Q: What does r²SCAN give for the (010) surface plane of Y6RhZn5 intermetallic [Cmmm] (14.8 Å thin film)?
A: The work function is 3.55 eV.

Task: estimate the HSEsol result for the (110) surface plane of Nb2VMo intermetallic [F-43m] (4.5 Å thin film).
Answer: work function 4.55 eV

Q: What does r2SCAN+SOC give for the (11-20) surface plane of MgSc2Au4In intermetallic [R-3m] (9.4 Å thin film)?
A: The work function is 4.03 eV.

Q: What does r2SCAN+rVV10 give for the (100) surface plane of lutetium cobalt germanide (LuCo2Ge2) [I4/mmm] (3.9 Å thin film)?
A: The work function is 4.52 eV.

Q: What does r²SCAN give for the (110) surface plane of ZrV4Ru5 intermetallic [P4/mmm] (6.3 Å thin film)?
A: The work function is 4.56 eV.

Task: estimate the r²SCAN result for the point defect Nb_Ta in a sheet of HfTaS3Se (1/6 substitution) (remark: doubtful).
Answer: work function 5.17 eV

Q: What does r²SCAN give for the (110) surface of MoFe2Pt3 [P4/mmm] (7.6 Å film)?
A: The work function is 4.86 eV.

Task: estimate the HSE result for the (110) surface plane of gold gallium germanide (Au5Ga2Ge2) [C2/m] (10.5 Å thin film).
Answer: work function 4.49 eV